Calculated properties

crystal  case  theory  remark  result
stepped silicon (001)-(2×1) surface, nonrebonded SB edge structure, all other surface sites capped by H  reaction Br* + H* → HBr(g) (recombinative desorption) at two neighbouring atoms of a step's edge (Ge-Br and Ge-H), 4.73 nm² cell  RPBE//r2SCAN+rVV10  r2SCAN+rVV10 missed its lab check on barriers; a spin crossing wasn't calculated; a state with two lone dangling bonds may have a lower, spin-polarized form; the saddle may be that of another motion  activation barrier 1.82 eV; reverse barrier (from the adsorbed products) -0.06 eV
N DB with two Si back bonds and one Ga back bond near the Si3N4/GaN interfaces on the polar faces  1.3 Å into the amorphous Si3N4 from interface 1, the Ga face, (0001), of GaN against Si3N4, total charge +1, reaction: N-H + H on an anion → bare N + H2  DFT-r2SCAN  one path at one site in one model; a lower spin state wasn't relaxed; not checked against measurements  reaction energy (final less initial state) 4.36 eV